First-principles data

* O vacancy near the interface of SiO2 on Si0.75Ge0.25(110) strained to Si, 2.6 Å from interface 2 in a-SiO2, coordinated by 2 Si: DFT-HSE06 (remark: one site in one model; one charge is only metastable; the carrier is trapped on other atoms nearby; its rebonding leaves an atom further out short of a bond; this method missed its lab check; includes rebonding) vertical charge transition level above the Si0.75Ge0.25 VBM (charge +1 → 0) 0.99 eV, E(q = 0, geometry of q = +1) − E(q = 0, relaxed geometry) 2.30 eV, mass-weighted distortion ΔQ (+1/0) 16.2 amu^½ Å